Calculated properties

Calculations on NaBaScWO6 in F-43m with MACE-MPA-0 (machine-learned potential) yield a polycrystalline longitudinal elastic wave velocity v<sub>l</sub> of 6.384 km/s, a shear sound speed (polycrystalline) of 3.586 km/s and an elastic Debye temperature θ<sub>D</sub> of 497.4 K.
With AM05, we obtain for half-Heusler LiAlSn a polycrystalline longitudinal elastic wave velocity v<sub>l</sub> of 4.903 km/s, a shear sound speed (polycrystalline) of 2.992 km/s and an elastic Debye temperature θ<sub>D</sub> of 351.2 K.
With PET-MAD-S 1.6 (machine-learned potential), we obtain for Au<sub>3</sub>VTe<sub>4</sub> in P-43m a polycrystalline longitudinal elastic wave velocity v<sub>l</sub> of 2.458 km/s, a shear sound speed (polycrystalline) of 1.184 km/s and an elastic Debye temperature θ<sub>D</sub> of 127.1 K.
With r²SCAN, we obtain for GaAl<sub>2</sub>P<sub>2</sub>Sb in Imm2 a polycrystalline longitudinal elastic wave velocity v<sub>l</sub> of 6.066 km/s, a shear sound speed (polycrystalline) of 3.493 km/s and an elastic Debye temperature θ<sub>D</sub> of 405.6 K.
Calculations on La<sub>4</sub>Pt<sub>2</sub>SiGe<sub>5</sub> in Fmm2 with GGA-PBEsol yield a polycrystalline longitudinal elastic wave velocity v<sub>l</sub> of 4.401 km/s, a shear sound speed (polycrystalline) of 2.496 km/s and an elastic Debye temperature θ<sub>D</sub> of 293.6 K.
With r²SCAN, we obtain for Cd2Mg3ZnTe6 in P1 a polycrystalline longitudinal elastic wave velocity v<sub>l</sub> of 3.582 km/s, a shear sound speed (polycrystalline) of 1.792 km/s and an elastic Debye temperature θ<sub>D</sub> of 186.0 K.
With GGA-PBEsol, we obtain for CsRb<sub>2</sub>KI<sub>4</sub> in Cmmm a polycrystalline longitudinal elastic wave velocity v<sub>l</sub> of 2.226 km/s, a shear sound speed (polycrystalline) of 1.199 km/s and an elastic Debye temperature θ<sub>D</sub> of 109.1 K.
Calculations on K<sub>2</sub>Li<sub>2</sub>TeSe in Pmc2<sub>1</sub> with GGA-PBEsol yield a polycrystalline longitudinal elastic wave velocity v<sub>l</sub> of 3.661 km/s, a shear sound speed (polycrystalline) of 2.163 km/s and an elastic Debye temperature θ<sub>D</sub> of 241.8 K.
Calculations on FePtNi<sub>2</sub> in P4/mmm with GGA-PBEsol yield a polycrystalline longitudinal elastic wave velocity v<sub>l</sub> of 5.460 km/s, a shear sound speed (polycrystalline) of 2.932 km/s and an elastic Debye temperature θ<sub>D</sub> of 426.2 K.
Calculations on RbFeSe<sub>2</sub> in I-4m2 with GGA-PBEsol (remark: not the ground state) yield a polycrystalline longitudinal elastic wave velocity v<sub>l</sub> of 3.371 km/s, a shear sound speed (polycrystalline) of 1.991 km/s and an elastic Debye temperature θ<sub>D</sub> of 225.7 K.
Calculations on Sc6SiGeC2 in Fm-3m with GGA-PBEsol yield a polycrystalline longitudinal elastic wave velocity v<sub>l</sub> of 7.808 km/s, a shear sound speed (polycrystalline) of 4.863 km/s and an elastic Debye temperature θ<sub>D</sub> of 621.7 K.
With GGA-PBEsol, we obtain for Na<sub>2</sub>LiInBr<sub>4</sub>Cl<sub>2</sub> in P1 a polycrystalline longitudinal elastic wave velocity v<sub>l</sub> of 2.633 km/s, a shear sound speed (polycrystalline) of 1.478 km/s and an elastic Debye temperature θ<sub>D</sub> of 161.5 K.
With GGA-PBEsol, we obtain for Ti<sub>2</sub>RuMoN<sub>2</sub> in Imm2 a polycrystalline longitudinal elastic wave velocity v<sub>l</sub> of 7.406 km/s, a shear sound speed (polycrystalline) of 4.024 km/s and an elastic Debye temperature θ<sub>D</sub> of 594.2 K.
Calculations on Co<sub>3</sub>AlGa<sub>2</sub> in P-3m1 with GGA-PBEsol yield a polycrystalline longitudinal elastic wave velocity v<sub>l</sub> of 6.204 km/s, a shear sound speed (polycrystalline) of 3.302 km/s and an elastic Debye temperature θ<sub>D</sub> of 488.5 K.
With GGA-PBEsol, we obtain for CaAg<sub>3</sub>Ga<sub>2</sub> in Cmmm a polycrystalline longitudinal elastic wave velocity v<sub>l</sub> of 4.185 km/s, a shear sound speed (polycrystalline) of 2.219 km/s and an elastic Debye temperature θ<sub>D</sub> of 276.8 K.
Calculations on SrPd<sub>4</sub>Ag in F-43m with PET-MAD-S 1.6 (machine-learned potential) yield a polycrystalline longitudinal elastic wave velocity v<sub>l</sub> of 3.987 km/s, a shear sound speed (polycrystalline) of 1.886 km/s and an elastic Debye temperature θ<sub>D</sub> of 239.4 K.
Calculations on MgHfRuRh in F-43m with PET-MAD-S 1.6 (machine-learned potential) yield a polycrystalline longitudinal elastic wave velocity v<sub>l</sub> of 4.984 km/s, a shear sound speed (polycrystalline) of 2.797 km/s and an elastic Debye temperature θ<sub>D</sub> of 369.9 K.
With PET-OMAD-S (machine-learned potential), we obtain for inverse perovskite Sc<sub>3</sub>AlC a polycrystalline longitudinal elastic wave velocity v<sub>l</sub> of 7.981 km/s, a shear sound speed (polycrystalline) of 5.027 km/s and an elastic Debye temperature θ<sub>D</sub> of 630.5 K.
With GGA-PBEsol, we obtain for HfTi<sub>5</sub>Mo<sub>2</sub>Ga<sub>4</sub> in C2/m a polycrystalline longitudinal elastic wave velocity v<sub>l</sub> of 5.436 km/s, a shear sound speed (polycrystalline) of 2.842 km/s and an elastic Debye temperature θ<sub>D</sub> of 378.0 K.
Calculations on Mg<sub>3</sub>ZnS<sub>2</sub>Te<sub>2</sub> in C2 with GGA-PBEsol yield a polycrystalline longitudinal elastic wave velocity v<sub>l</sub> of 4.452 km/s, a shear sound speed (polycrystalline) of 2.150 km/s and an elastic Debye temperature θ<sub>D</sub> of 241.9 K.
Calculations on ZrNbVN<sub>3</sub> in Cm with GGA-PBEsol yield a polycrystalline longitudinal elastic wave velocity v<sub>l</sub> of 8.429 km/s, a shear sound speed (polycrystalline) of 4.838 km/s and an elastic Debye temperature θ<sub>D</sub> of 732.6 K.
Calculations on LiNi<sub>2</sub>AsP in Cmcm with GGA-PBEsol yield a polycrystalline longitudinal elastic wave velocity v<sub>l</sub> of 5.205 km/s, a shear sound speed (polycrystalline) of 2.346 km/s and an elastic Debye temperature θ<sub>D</sub> of 328.6 K.
Calculations on V6PtGa in Pm-3 with GGA-PBEsol yield a polycrystalline longitudinal elastic wave velocity v<sub>l</sub> of 6.226 km/s, a shear sound speed (polycrystalline) of 3.328 km/s and an elastic Debye temperature θ<sub>D</sub> of 467.0 K.
With GGA-PBEsol, we obtain for Mg<sub>3</sub>Ta<sub>2</sub>NbPt<sub>6</sub> in Cmmm a polycrystalline longitudinal elastic wave velocity v<sub>l</sub> of 4.580 km/s, a shear sound speed (polycrystalline) of 2.605 km/s and an elastic Debye temperature θ<sub>D</sub> of 344.6 K.
With PET-OMAD-S (machine-learned potential), we obtain for NbCd<sub>3</sub> in Pm-3m a polycrystalline longitudinal elastic wave velocity v<sub>l</sub> of 4.360 km/s, a shear sound speed (polycrystalline) of 2.375 km/s and an elastic Debye temperature θ<sub>D</sub> of 295.9 K.
Calculations on CoCu<sub>7</sub> in Fm-3m with PET-OMat-S (machine-learned potential) (remark: not the ground state) yield a polycrystalline longitudinal elastic wave velocity v<sub>l</sub> of 4.923 km/s, a shear sound speed (polycrystalline) of 2.426 km/s and an elastic Debye temperature θ<sub>D</sub> of 357.5 K.
Calculations on Ta<sub>8</sub>CoSi<sub>3</sub> in P422 with HSE06 yield a polycrystalline longitudinal elastic wave velocity v<sub>l</sub> of 5.484 km/s, a shear sound speed (polycrystalline) of 3.136 km/s and an elastic Debye temperature θ<sub>D</sub> of 412.8 K.
Calculations on YRhTe in F-43m with PET-MAD-S 1.6 (machine-learned potential) yield a polycrystalline longitudinal elastic wave velocity v<sub>l</sub> of 4.560 km/s, a shear sound speed (polycrystalline) of 2.328 km/s and an elastic Debye temperature θ<sub>D</sub> of 273.3 K.
Calculations on Al<sub>2</sub>Ga<sub>3</sub>Sb<sub>2</sub>As<sub>3</sub> in Cm with PET-OMAD-S (machine-learned potential) yield a polycrystalline longitudinal elastic wave velocity v<sub>l</sub> of 4.590 km/s, a shear sound speed (polycrystalline) of 2.625 km/s and an elastic Debye temperature θ<sub>D</sub> of 297.0 K.
Calculations on Be<sub>2</sub>SnGeP<sub>2</sub>As<sub>2</sub> in C2 with GGA-PBEsol yield a polycrystalline longitudinal elastic wave velocity v<sub>l</sub> of 5.707 km/s, a shear sound speed (polycrystalline) of 3.398 km/s and an elastic Debye temperature θ<sub>D</sub> of 416.0 K.
With r²SCAN, we obtain for Ru<sub>3</sub>PdAl<sub>4</sub> in Im-3m a polycrystalline longitudinal elastic wave velocity v<sub>l</sub> of 6.806 km/s, a shear sound speed (polycrystalline) of 3.859 km/s and an elastic Debye temperature θ<sub>D</sub> of 538.2 K.
Calculations on RbKAgSb in Ama2 with GGA-PBEsol yield a polycrystalline longitudinal elastic wave velocity v<sub>l</sub> of 2.653 km/s, a shear sound speed (polycrystalline) of 1.422 km/s and an elastic Debye temperature θ<sub>D</sub> of 144.7 K.